Computed values

Q: What does DFT (r2SCAN) give for Ac₄As₄O₁₃ (P1, triclinic)?
A: The magnetization M is 0.00 μB per atom.

Task: estimate the r²SCAN+rVV10 result for Sn₂MgCaO₆ (R3, rhombohedral).
Answer: magnetization M 0.00 μB per atom

Task: estimate the r²SCAN+rVV10 result for RaBe3O4 (P1).
Answer: magnetization M 0.00 μB per atom

Task: estimate the DFT (r2SCAN) result for MgAu8 (C2/m).
Answer: magnetization M 0.00 μB per atom

Q: What does DFT (r2SCAN) give for Rh4As3Te2 (R3m)?
A: The magnetization M is 0.00 μB per atom.

Q: What does DFT-PBEsol give for ThOs2Si2 (I4/mmm)?
A: The magnetization M is 0.00 μB per atom.

Q: What does DFT (r2SCAN) give for TiLi₂Cs₂O₄ (Ibam, orthorhombic)?
A: The magnetization M is 0.00 μB per atom.

Q: What does DFT (r2SCAN) give for NaCl-type ThSb?
A: The magnetization M is 0.00 μB per atom.

Q: What does r²SCAN+rVV10 give for Tl3BiTeS2 (P212121)?
A: The magnetization M is 0.00 μB per atom.

Task: estimate the r²SCAN+rVV10 result for rhombohedral AlF₃.
Answer: magnetization M 0.00 μB per atom

Task: estimate the hybrid DFT (HSE06) result for ThZn₂Ge₄O₁₂ (R-3, rhombohedral).
Answer: magnetization M 0.00 μB per atom

Q: What does r²SCAN+rVV10 give for WSeS (Pnma, orthorhombic)?
A: The magnetization M is 0.00 μB per atom.

Q: What does DFT (r2SCAN) give for PtYAs (P6₃/mmc, hexagonal)?
A: The magnetization M is 0.00 μB per atom.

Task: estimate the DFT-PBE result for ThGeS (I4/mmm, tetragonal).
Answer: magnetization M 0.00 μB per atom

Q: What does DFT (r2SCAN) give for Al₂Pd₅Y (I4/mmm, tetragonal)?
A: The magnetization M is 0.00 μB per atom.

Q: What does DFT (LDA) give for Sn₆NiEr₂ (Cmmm, orthorhombic) (remark: 4f moments left out)?
A: The magnetization M is 0.00 μB per atom.